Simulation summary

With r2SCAN, we obtain for Ir3RuO8 [No. 71] an atomic volume of 10.6 Å3/atom. With r2SCAN+SOC, we obtain for the (100) facet of WPd2 [No. 71] (5.5 Å slab) a DOS within ~0.2 eV of EF of 0.494 states/eV per atom. Calculations on InCu3Ni2Sn2 [No. 12] with r2SCAN (remark: doubtful: the cells may differ in a second way, such as a distortion that only some of them made, so their differences needn't come from the stated change) yield a DOS within ~0.4 eV of EF of 0.312 states/eV per atom. With PBEsol, we obtain for Ti3Rh3Pt3Cu2Pd [No. 2] a longitudinal wave speed cL in a polycrystal of 5.535 km s⁻¹, a S-wave velocity of the polycrystalline material of 3.001 km s⁻¹ and a Debye temperature from elastic wave velocities of 415.3 K. Calculations on the (10-11) facet of Au8AgZn6 [No. 148] (11.9 Å slab) with LDA yield a DOS within ~0.2 eV of EF of 0.276 states/eV per atom. Calculations on the (110) facet of Hf4CuZn3 [No. 123] (9.1 Å slab) with r2SCAN+D3(BJ) yield a DOS within ~0.2 eV of EF of 0.954 states/eV per atom. With PBEsol+D3(BJ), we obtain for a 2D sheet of ordered SnS1.5Te0.5 [No. 26] (number of layers: 1) (remark: doubtful) a workfunction of 5.66 eV. With HSE06, we obtain for rock-salt RuH a DOS within ~0.4 eV of EF of 0.428 states/eV per atom.